We ran r²SCAN on r²SCAN+rVV10 geometries on a freestanding (100)-oriented tetragonal HfO2 (P42/nmc) thin film with a thickness of 8 cation layers (hkl in the 3.6 × 3.6 × 5.2 Å cell setting, 2×1 surface supercell, pristine surfaces) (remark: not checked against measurements) and found that its bulk energy of the parent phase with respect to monoclinic P21/c bulk is 147.5 meV per cation.

We ran r²SCAN+rVV10 on a freestanding (112)-oriented tetragonal ZrO2 (P42/nmc) thin film with a thickness of 8 cation layers (5 adsorbed H2O per face per 37 Å² surface unit cell, indices based on a 3.6 × 3.6 × 5.2 Å unit cell) (remark: not checked against measurements) and found that its bulk energy of the parent phase with respect to monoclinic P21/c bulk is 60.9 meV per cation.

When an isolated slab with 5 metal-atom layers built from bulk non-polar Pbcn Hf0.5Zr0.5O2 in the (101) orientation (Miller indices referred to a 4.9 × 5.7 × 5.2 Å cell, alternating Hf and Zr planes, clean surface) is calculated with one-shot HSE06 on r²SCAN+rVV10 orbitals and geometries (remark: not checked against measurements), the bulk energy of the parent phase with respect to monoclinic P21/c bulk is 82.2 meV per cation.